Calculations on the (111) CaH<sub>2</sub> surface (space group Fm-3m) with r²SCAN yield a surface energy of 0.40 J/m2.
With HSE06, we obtain for SrTi<sub>3</sub>O<sub>7</sub> (space group P2<sub>1</sub>/m) a net moment of 0.00 μB/atom.